{"compound": "Pt6Cu5Sb", "space_group": "Immm", "system": "(0 0 1) face, 11.9 Å thick layer", "method": "HSE06", "computed VBM–CBM gap [eV]": 0.00}
{"compound": "YAgS2", "space_group": "P2/m", "system": "(1 0 0) face, 19.4 Å thick layer", "method": "HISS", "computed VBM–CBM gap [eV]": 3.50}
{"compound": "LaVOSe2", "space_group": "C2/m", "system": "(0 1 0) face, 7.8 Å thick layer", "method": "SevenNet-l3i5 (machine-learned potential)", "surface formation energy [J m-2]": 0.56}
{"compound": "TaIrNiZn", "space_group": "I-4m2", "system": "Pt_Ir, substitution level 1/8", "method": "HISS", "N(E) within ~0.4 eV of EF [states/eV per atom]": 0.387}